compound & system & theory & remark & result \\
\hline
clean (110) facet of W & reaction [C2H5O]* + HfCl4 → Cl* + [C2H5O]HfCl3 at a full inhibitor layer of ethanol (bound by EtOH → C2H5O* + ½ H2; 6.7 per nm²), less one molecule per cell,, 1.48 nm² surface unit cell, gas-phase pressure of 10 Pa & transition-state theory on r2SCAN+rVV10 & not checked against measurements; from a constrained structure, not a true saddle; the reference layer relaxed to a lower form; the top may be a constrained point on the way into the layer; with estimated vibrations & lg(A/s⁻¹) for the forward reaction of the adsorbed reactant, T = 250 °C 11.3 \\
clean (111) facet of Cu & reaction [C4H10Si]H* + Ru(EtCp)2 → [C4H10Si]Ru(EtCp)* + EtCpH (Ru(EtCp)2 = bis(ethylcyclopentadienyl)ruthenium) at a full inhibitor layer of butylsilane (bound by SiH3(nBu) → SiC4H11* + ½ H2; 6.1 per nm²), 1.48 nm² surface unit cell, gas-phase pressure of 10 Pa & transition-state theory on r2SCAN+rVV10 & not checked against measurements; from a constrained structure, not a true saddle; with estimated vibrations & lg(A/s⁻¹) for the forward reaction of the adsorbed reactant, T = 250 °C 13.9; decadic logarithm of the rate coefficient in s⁻¹ for reaction out of the adsorbed state at 250 °C -82.5 \\